Within GGA-PBE, Cs2CrI2Cl2 (Cmce) is found to have a mean atomic volume of 41 Å^3/atom.